HISS predicts that interstitial H near the interface of SiO2 on relaxed Si0.25Ge0.75(001) (d = 2.8 Å from interface 2 into a-SiO2, bonding: 1 Ge (q = +1), 1 H (q = -1)) (remark: one site in one model; the defect moves or rebonds away from this site; its depth differs with its charge; the same calculation in HSE06 missed its lab check) has a transition level above valence band of Si0.25Ge0.75 (+1/0) of 0.42 eV.